Calculated properties

intermetallic Y$_3$Au$_4$Zn$_2$ [Amm2] by r²SCAN → shear modulus 30 GPa, Young's modulus 82 GPa
AgCuZnSiTe$_4$ [I$\bar{4}$] by r²SCAN → shear modulus 23 GPa, Young's modulus 59 GPa
RbBePO$_4$ [Pna2$_1$] by r²SCAN → shear modulus 38 GPa, Young's modulus 95 GPa
ordered Mg$_{0.75}$Hg$_{0.25}$O [Pmn2$_1$] by r²SCAN+rVV10 → shear modulus 37 GPa, Young's modulus 100 GPa
AgRu2V3O12 [P-1] by r²SCAN+U → shear modulus 37 GPa, Young's modulus 96 GPa
hexagonal Sc$_3$In [P6$_3$/mmc] by r²SCAN → shear modulus 43 GPa, Young's modulus 107 GPa
ordered Sc$_2$Te$_{2.5}$Se$_{0.5}$ [C2/m] by r²SCAN → shear modulus 24 GPa, Young's modulus 60 GPa
yttrium gold sulfide (YAuS$_2$) [P6$_3$/mmc] by r²SCAN → shear modulus 11 GPa, Young's modulus 31 GPa
vanadium gallium carbide (V$_3$GaC) [Cmcm] by r²SCAN → shear modulus 93 GPa, Young's modulus 240 GPa
CuGaSnS4 [Imma] by r²SCAN+rVV10 → shear modulus 40 GPa, Young's modulus 103 GPa
intermetallic BaAu$_4$Ga$_4$ [I4/m] by r²SCAN → shear modulus 25 GPa, Young's modulus 68 GPa
BiCrO$_4$F [P2$_1$/c] by r²SCAN+U → shear modulus 24 GPa, Young's modulus 65 GPa
Ta3Cu [P4/mmm] by r²SCAN → shear modulus 61 GPa, Young's modulus 165 GPa
lanthanum indium oxide (La$_3$InO$_6$) [Cmc2$_1$] by r²SCAN → shear modulus 45 GPa, Young's modulus 121 GPa
calcium magnesium phosphide (CaMg$_5$P$_4$) [P$\bar{3}$m1] by r²SCAN → shear modulus 37 GPa, Young's modulus 92 GPa
BiTeO4 [Cc] by r²SCAN+rVV10 → shear modulus 43 GPa, Young's modulus 112 GPa